{"formula": "monoclinic HfO₂", "sg": "No. 14", "case": "Cuᵢ defect, total spin moment of 0 μB in the +3 charge state and 1 μB in the +2 charge state", "xc": "DD-r2SCAN + one-dimensional multiphonon theory with HSE06 coupling", "remark": "the host also self-traps holes; the repulsion is overstated; such values missed their lab check badly, and real capture can be far faster", "σ_p (direct multiphonon, 300 K, q = +2) [cm²]": 9.8e-20}
{"formula": "cubic In₂O₃", "case": "Cu_In defect, indium site having 6 oxygen neighbours, mean distance 2.18 Å, excess of spin-up over spin-down worth 3 μB at charge +1 and 2 μB at charge 0", "xc": "HISS + one-dimensional multiphonon theory with HSE06 coupling", "remark": "the spin is unsure; the carrier changes its orbital on the way; the host also self-traps holes; from an extrapolated curve; such values missed their lab check badly, and real capture can be far faster", "σ_p (direct multiphonon, 300 K, q = 0) [cm²]": 2e-15}
{"formula": "diamond-cubic Ge", "sg": "Fd-3m", "case": "Sn on Ge's site next to interstitial H, net spin 0 μB at charge +1 and 1 μB at charge 0, in a metastable form at charge +1", "xc": "HISS + one-dimensional multiphonon theory with HSE06 coupling", "remark": "one charge is never the lowest (negative U); the pair isn't bound at some charges; one charge would lose its carrier to a band; such values missed their lab check badly, and real capture can be far faster", "σ_p (direct multiphonon, 300 K, q = 0) [cm²]": 2.7e-15}
{"formula": "beta-Ga₂O₃", "sg": "No. 12", "case": "Vac_Ga defect, gallium site having 4 oxygen neighbours, mean distance 1.84 Å, excess of spin-up over spin-down worth 2 μB at charge +1 and 1 μB at charge 0", "xc": "HSE06 + one-dimensional multiphonon theory", "remark": "the same atoms are lower as another defect; one charge is never the lowest (negative U); the host also self-traps holes; from an extrapolated curve; such values missed their lab check badly, and real capture can be far faster", "σ_p (direct multiphonon, 300 K, q = 0) [cm²]": 6.2e-16, "σ_p (direct multiphonon, 150 K, q = 0) [cm²]": 6.9e-16, "σ_p (direct multiphonon, 450 K, q = 0) [cm²]": 5.8e-16, "hole trapping coefficient at 300 K via direct multiphonon emission, trap charge state 0 prior to capture [cm³/s]": 3.7e-09, "activation energy of the hole capture cross section near 300 K for charge state 0 [eV]": 0.00}